DFT results

gaseous AlH(NMe3), name: hydrido(trimethylamine)aluminium by r²SCAN-D4//ωB97X-D3(BJ) (remark: not checked against measurements; more diffuse functions might bind the anion more; the ion is at best metastable; a dipole-bound anion wouldn't show in this basis) -> adiabatic electron affinity for forming the anion as weakly bound fragments -0.21 eV